At the DFT (r2SCAN) level, Sr2Ag2NiO2Se2 [I4/mmm] (remark: doubtful) shows a GH of 40.55 GPa, a VRH-averaged elastic modulus E of 103.0 GPa, a single-crystal elastic constant C11 of 147.6 GPa, a single-crystal elastic constant C12 of 65.00 GPa, a single-crystal elastic constant C13 of 48.17 GPa and a single-crystal elastic constant C33 of 86.85 GPa.

According to PET-OMat-S (machine-learned potential), Hf2Nb2CN2 [Imm2] has a GH of 128.3 GPa, a VRH-averaged elastic modulus E of 324.1 GPa, a Poisson's ratio from the Hill-averaged bulk and shear moduli of 0.263, a speed of sound (longitudinal, polycrystalline) of 6.130 km/s, a shear sound speed (polycrystalline) of 3.475 km/s and a Debye temperature from elastic constants of 489.1 K.